Computed values

Calculations on ZrHfN2 (P4/mmm) with GGA-PBE yield a N(E) within ~0.4 eV of EF of 0.315 states/eV per atom. With GFN1-xTB (tight binding), we obtain for a neutral vacancy on the magnesium sublattice (VMg) in Ti2MgO4 (I41/amd) (calculated in a cell of 28 atoms) a N(E) within ~0.4 eV of EF of 0.817 states/eV per atom.